| crystal | symmetry | system | functional | remark | result |
|---|---|---|---|---|---|
| hexagonal magnesium zirconium telluride (MgZrTe$_2$) | P6$_3$/mmc, hexagonal | - | HSE06 | - | volume 24.9 Å³ per atom |
| orthorhombic iron gold silicide (Fe$_2$Au$_5$Si) | Pbam, orthorhombic | at the lattice parameters of Fe$_2$Rh$_5$Si | MACE-MPA-0 (machine-learned potential) | - | shear modulus (Hill average) 43.14 GPa; Young's modulus (Hill average) 123.2 GPa; Poisson's ratio (Hill average) 0.428; longitudinal speed of sound in a polycrystal 4.461 km/s; transverse speed of sound in a polycrystal 1.586 km/s; elastic Debye temperature 224.7 K |
| ScPd2Ni | P4/mmm | no spin | r2SCAN | - | computed band gap 0.00 eV |
| monoclinic Nb$_2$PtNi intermetallic | P2$_1$/m, monoclinic | - | PET-OMat-S (machine-learned potential) | - | bulk modulus 196 GPa |
| tetragonal Nb$_3$Al (triniobium aluminide) | P4/mmm, tetragonal | - | PBEsol | - | density of states within about 0.2 eV of the Fermi level 0.675 states/eV per atom |
| rhombohedral AlGa intermetallic | R$\bar{3}$m, rhombohedral | ε$_{biax}$ = -1.5% in the (0001) plane | HSE06 | doubtful: the k-mesh, or the interpolation on it, may be too coarse | volume 16.8 Å³ per atom |
| trigonal PbSbAsO$_6$ | P312, trigonal | at the lattice parameters of BaSbAsO$_6$ | GW (G₀W₀@r2SCAN) | - | computed smallest direct gap 4.900 eV |
| orthorhombic Sr$_4$Ru$_2$CoNiSi$_4$ | Aem2, orthorhombic | - | MACE-MPA-0 (machine-learned potential) | - | volume 23.8 Å³ per atom |
| tetragonal Sc$_2$HfIn intermetallic | P4/mmm, tetragonal | - | PET-OMat-S (machine-learned potential) | - | shear modulus (Hill average) 41.02 GPa; Young's modulus (Hill average) 103.2 GPa; elastic constant C11 123.8 GPa; elastic constant C12 30.59 GPa; elastic constant C13 59.53 GPa; elastic constant C33 92.56 GPa |
| orthorhombic barium silver lithium selenide (BaAgLiSe$_2$) | Cmme, orthorhombic | - | LDA | doubtful | hole mass (harmonic mean over directions) 0.611 m_e |
| monoclinic Ba$_4$Zn$_2$PNAs$_2$ | Pm, monoclinic | ε$_{biax}$ = -0.5% in the (001) plane | BLYP+D3(BJ) | - | electron effective mass 0.33 electron masses |
| tetragonal hafnium zirconium boride (HfZrB$_2$) | P4/mmm, tetragonal | - | PBEsol | - | volume 14.1 Å³ per atom |
| trigonal Pb$_2$BO$_3$Br | P321, trigonal | - | MACE-MPA-0 (machine-learned potential) | - | formation energy -1.80 eV per atom |
| C2H12F6N6Ti | C2/m | -1.2% biaxial strain in the (001) plane | HSE06+D3 | - | lattice constant a 12.68 Å; lattice constant b 7.250 Å; lattice constant c 6.127 Å; density 1.823 g/cm³; mean distance to the nearest neighbour 1.246 Å; shortest distance from Ti to its first shell of neighbours 1.867 Å |
| Ca2MgRu2 | Immm | - | r2SCAN | - | formation energy 0.02 eV per atom |
| tetragonal CdMgSTe | I$\bar{4}$m2, tetragonal | at 6 GPa | PBEsol | - | volume 20.9 Å³ per atom |